* Ag1 As1 Cl6 Fr2 in Fm-3m, #225, under biaxial strain of -1.2% in the (001) plane: MS-B86bl cell volume per atom 30.9 A^3/atom
* Br3 Hg1 Li1 in C2/m, #12: rVV10 cell volume per atom 29.2 A^3/atom